Crystal & Space group & Method & Result \\
\hline
monoclinic TlSr$_{2}$NbO$_{6}$ & P2$_{1}$/c & r²SCAN & E$_{form}$ -2.60 eV atom⁻¹ \\
NaLiSn2S4 & Fmm2 & r²SCAN & Im ε$_{inter}$ at ħω = 0.5 eV 11; Im ε$_{inter}$ at ħω = 0.75 eV 2.1; Im ε$_{inter}$ at ħω = 1 eV 0.80; Im ε$_{inter}$ at ħω = 1.25 eV 0.48; Im ε$_{inter}$ at ħω = 1.5 eV 1.0; Im ε$_{inter}$ at ħω = 2 eV 1.6 \\
orthorhombic calcium selenite (CaSeO$_{3}$) & Pnma & r2SCAN shifted to the HSE06 gap & long-wavelength limit of the optical refractive index n$_{∞}$ 1.82; high-frequency dielectric constant ε$_{∞}$ 3.32; refractive index at a wavelength of 589 nm 1.85; static electronic birefringence 0.144; double refraction for 589 nm light 0.154; ν$_{d}$ 41 \\
Ba3AsI2 & C2/m & r2SCAN+rVV10 & PDOS(E$_{F}$) of barium 5d orbitals per eV per atom of Ba 0.70; PDOS(E$_{F}$) of arsenic 4s orbitals per eV per atom of As 0.001; PDOS(E$_{F}$) of arsenic 4p orbitals per eV per atom of As 0.058; PDOS(E$_{F}$) of iodine 5p orbitals per eV per atom of I 0.029 \\
triclinic C$_{18}$H$_{46}$Cl$_{2}$N$_{2}$O$_{2}$Si$_{2}$ & P$\bar{1}$ & r2SCAN+rVV10 & effective electron mass at 9° to the a* axis 0.82 m0; electron effective mass at 9° from the b axis 0.87 m0 \\
tetragonal NbPdZn$_{2}$ & P4/mmm & r²SCAN & Im ε$_{inter}$ at ħω = 3 eV 15; Im ε$_{inter}$ at ħω = 5 eV 6.7 \\
triclinic FrSb$_{2}$S$_{4}$ & P$\bar{1}$ & r2SCAN+rVV10 & nearest-neighbour S–S distance 2.09 Å; NN Sb–S separation 2.43 Å; NN Fr–S separation 3.51 Å \\
Ca2YMg9 & R-3m & r²SCAN & number of electrons in occupied 4d states per Y atom 2.5; occupied Y 4d band center relative to the Fermi level -1.09 eV \\
hexagonal Y$_{3}$Au$_{2}$In$_{3}$ & P$\bar{6}$2m & r²SCAN & CIE 1976 lightness 77; CIE a* 9; color parameter b* 4; CIE 1976 a,b chroma 10 \\
tetragonal ordered LiTa$_{0.5}$Nb$_{0.5}$OsSi & P$\bar{4}$m2 & r²SCAN & electron density-of-states effective mass 0.34 m0; effective conduction band density of states (300 K) 4.9e+18 cm⁻³; E$_{CB2}$ − E$_{CB1}$ 0.12 eV; hole effective mass m$_{p}$* 0.55 m0; hole DOS effective mass 1.2 m0; effective DOS N$_{v}$ (T = 300 K) 3.1e+19 cm⁻³ \\
tetragonal Mg$_{4}$Pd$_{15}$Te & P4/mmm & r²SCAN & E$_{form}$ -0.41 eV atom⁻¹ \\
triclinic Mg$_{4}$SnN$_{4}$ & P$\bar{1}$ & r²SCAN & average Bader volume of Mg 5.4 Å^3; average Bader volume of Sn 14.5 Å^3; average Bader volume of N 19.3 Å^3 \\
orthorhombic Y$_{2}$PdTe & Cmcm & r2SCAN+rVV10 & elastic constant C$_{11}$ 104 GPa; elastic constant C$_{12}$ 45.2 GPa; elastic constant C$_{13}$ 62.2 GPa; elastic constant C$_{22}$ 121 GPa; elastic constant C$_{23}$ 61.0 GPa; elastic constant C$_{33}$ 97.6 GPa \\
orthorhombic EuPdSn & Pnma & r²SCAN & average Bader charge of Eu 1.30 e; average Bader charge of Pd -1.07 e; average Bader charge of Sn -0.23 e \\
monoclinic U$_{3}$ZrC$_{4}$ & P2/c & r²SCAN & NN Zr–C separation 2.42 Å; NN U–C separation 2.45 Å \\
monoclinic MgNi$_{2}$Cl$_{6}$ & C2/m & r2SCAN+U+rVV10 & hole DOS effective mass 5.4 m0; effective DOS N$_{v}$ (T = 300 K) 3.1e+20 cm⁻³; valence-band separation E$_{v1}$ − E$_{v2}$ within the VBM spin channel 0.03 eV \\
SiO2 & Cm & r²SCAN & NN Si–O separation 1.60 Å \\
SrCa2Cu6 & P6/mmm & r²SCAN & Im ε$_{inter}$ at ħω = 3 eV 8.3; Im ε$_{inter}$ at ħω = 5 eV 3.3 \\
monoclinic LiSr$_{2}$Fe$_{2}$N$_{3}$ & C2/c & r2SCAN shifted to the HSE06 gap & n (E ∥ b, λ = 589 nm) 2.88; principal refractive index at 589 nm (axis inclined 41° to c) 2.95; RI at 589 nm (vibration direction 37° from a) 3.90 \\
triclinic C$_{3}$H$_{10}$CaCl$_{2}$N$_{2}$O$_{4}$ & P$\bar{1}$ & r2SCAN+rVV10 & bandgap pressure coefficient α$_{P}$ 20.0 meV/GPa; theoretical volumetric deformation potential of the energy gap -0.36 eV; theoretical direct-gap volume deformation potential a$_{V}$ -0.67 eV; K 18.2 GPa \\
orthorhombic Ag$_{2}$Zn$_{3}$Ga$_{8}$ & Cmmm & r²SCAN & R(450 nm) 79 %; R(550 nm) 80 %; R(633 nm) 82 %; R(650 nm) 82 % \\
monoclinic C$_{12}$H$_{8}$O$_{2}$ & P2$_{1}$/c & r2SCAN + spin-orbit coupling & spin splitting ΔE$_{VB}$ 0.00 meV; coefficient α of the SOC-induced valence-band spin splitting 0.00 eV Å; conduction-band spin splitting 0.00 meV; spin-splitting coefficient α$_{CB}$ 0.00 eV Å \\
rhombohedral Sn$_{4}$Sb$_{2}$P & R$\bar{3}$m & r2SCAN+rVV10 & Im ε$_{inter}$ at ħω = 3 eV 9.9; Im ε$_{inter}$ at ħω = 5 eV 4.9 \\
tetragonal Y$_{2}$NiIn$_{8}$ & P4/mmm & r²SCAN & electric field gradient V$_{zz}$ at Ni -0.98 ×10²¹ V/m²; EFG asymmetry (Ni) 0.00; size of the Ni NMR quadrupolar coupling C$_{Q}$ 3.85 MHz; highest Ni NQR frequency 1.92 MHz \\
Sr2Pd2Ag3 & C2/m & r²SCAN & elastic constant C$_{46}$ 7.6 GPa \\
La5GaSe4 & I4/m & r2SCAN+rVV10 & elastic constant C$_{16}$ 24.9 GPa \\
tetragonal ordered LaCoGe$_{0.5}$Si$_{0.5}$ & P4mm & r²SCAN & net magnetic moment μ 0.00 μ_B/atom \\
SrGe2O5 & P-1 & r²SCAN & elastic constant C$_{44}$ 47.4 GPa; elastic constant C$_{55}$ 67.4 GPa; elastic constant C$_{66}$ 87.5 GPa; elastic constant C$_{14}$ -16.8 GPa; elastic constant C$_{15}$ 32.3 GPa; elastic constant C$_{16}$ -36.2 GPa \\
HfCuBi & I4/mmm & r2SCAN+rVV10 & density of electronic states at ε$_{F}$ 0.41 per eV per atom \\
orthorhombic Na$_{6}$Fe$_{2}$(CO$_{3}$)$_{4}$(SO$_{4}$) & Fddd & r2SCAN+U & size of the S NMR quadrupolar coupling C$_{Q}$ 0.022 MHz; highest S NQR frequency 0.012 MHz \\
UTaO5 & P2221 & r2SCAN+U & E$_{form}$ -3.34 eV atom⁻¹ \\
cubic Rh$_{3}$InC & Pm$\bar{3}$m & r²SCAN & cell volume per atom 13.6 Å3/atom \\